Simulation summary

nitrogen incorporated in place of oxygen in an amorphous InGaZnO4 network quenched at 270 kelvin per picosecond, O site originally coordinated by three Zn at 1.89, 1.95 and 2.10 Å and one In at 2.17 Å
functional: HSE06 (relaxed in HSE06)
remark: a learned potential made the glass; not checked against measurements, and a related check on crystals missed; one site in one model
charge-state transition level (+/0) under the CBM: 0.79 eV
charge-state transition level (0/-) under the CBM: 1.25 eV
charge-state transition level (+/-) referenced to the VBM: 1.43 eV
charge-state transition level (+/0) referenced to the VBM: 1.66 eV
charge-state transition level (0/-) referenced to the VBM: 1.20 eV